{"compound": "MoV₅Si₂", "space_group": "P4̄m2", "method": "mBEEF", "reflectance at 589 nm [%]": 59.82, "real part of the complex refractive index at 589 nm": 4.168, "optical constant k at λ = 589 nm": 3.845, "real part of the complex refractive index at 193 nm": 1.655, "optical constant k at λ = 193 nm": 2.345}
{"compound": "WAg₂Br₆", "space_group": "R3̄", "system": "(0001) plane strained biaxially by +1.5%, remaining dimensions unchanged", "method": "r2SCAN+rVV10", "reflectance at 589 nm [%]": 14.29, "real part of the complex refractive index at 589 nm": 1.976, "optical constant k at λ = 589 nm": 0.604, "real part of the complex refractive index at 193 nm": 2.360, "optical constant k at λ = 193 nm": 0.986}
{"compound": "Ga₅Cu₃Ru", "space_group": "I4̄m2", "method": "PBEsol", "reflectance at 589 nm [%]": 65.99, "real part of the complex refractive index at 589 nm": 3.445, "optical constant k at λ = 589 nm": 4.556, "real part of the complex refractive index at 193 nm": 0.870, "optical constant k at λ = 193 nm": 2.166}
{"compound": "Ca2SrCuO4", "space_group": "Cmmm", "method": "PBEsol", "reflectance at 589 nm [%]": 10.72, "real part of the complex refractive index at 589 nm": 1.967, "optical constant k at λ = 589 nm": 0.093, "real part of the complex refractive index at 193 nm": 2.026, "optical constant k at λ = 193 nm": 1.043}
{"compound": "Cr₂AlTiN₄", "space_group": "Pmm2", "system": "at 4.5 GPa", "method": "PBEsol", "reflectance at 589 nm [%]": 42.88, "real part of the complex refractive index at 589 nm": 2.830, "optical constant k at λ = 589 nm": 2.269, "real part of the complex refractive index at 193 nm": 2.184, "optical constant k at λ = 193 nm": 1.862}
{"compound": "AlLiNb₄C₂", "space_group": "P6̄m2", "system": "same cell size and shape as Nb₄ZnAlC₂", "method": "r²SCAN", "reflectance at 589 nm [%]": 41.64, "real part of the complex refractive index at 589 nm": 2.779, "optical constant k at λ = 589 nm": 2.183, "real part of the complex refractive index at 193 nm": 1.944, "optical constant k at λ = 193 nm": 2.187}
{"compound": "NiCr₃", "space_group": "Pm3̄n", "method": "r²SCAN", "reflectance at 589 nm [%]": 71.12, "real part of the complex refractive index at 589 nm": 3.530, "optical constant k at λ = 589 nm": 5.326, "real part of the complex refractive index at 193 nm": 0.828, "optical constant k at λ = 193 nm": 2.438}
{"compound": "ordered Sn₀.₇₅Ge₀.₂₅Te", "space_group": "P2/c", "system": "uniaxial [001] strain of +3%", "method": "r²SCAN", "reflectance at 589 nm [%]": 70.89, "real part of the complex refractive index at 589 nm": 3.447, "optical constant k at λ = 589 nm": 5.252, "real part of the complex refractive index at 193 nm": 1.335, "optical constant k at λ = 193 nm": 1.706}
{"compound": "NiCo2CuAl4", "space_group": "R-3m", "method": "r²SCAN", "reflectance at 589 nm [%]": 41.25, "real part of the complex refractive index at 589 nm": 2.382, "optical constant k at λ = 589 nm": 2.186, "real part of the complex refractive index at 193 nm": 1.713, "optical constant k at λ = 193 nm": 2.480}
{"compound": "Ga₂RhV₅", "space_group": "P4̄m2", "method": "r²SCAN", "reflectance at 589 nm [%]": 61.08, "real part of the complex refractive index at 589 nm": 3.430, "real part of the complex refractive index at 193 nm": 1.358}
{"compound": "silver gallium oxide", "space_group": "Pna2₁", "system": "[001], [010] shear strain component = +3.6%", "method": "PBEsol", "reflectance at 589 nm [%]": 15.67, "real part of the complex refractive index at 589 nm": 2.226, "optical constant k at λ = 589 nm": 0.390, "real part of the complex refractive index at 193 nm": 1.911, "optical constant k at λ = 193 nm": 0.733}
{"compound": "Cu₅In₄Co", "space_group": "P3m1", "method": "r²SCAN", "reflectance at 589 nm [%]": 81.64, "real part of the complex refractive index at 589 nm": 1.469, "optical constant k at λ = 589 nm": 5.091, "real part of the complex refractive index at 193 nm": 0.551, "optical constant k at λ = 193 nm": 1.841}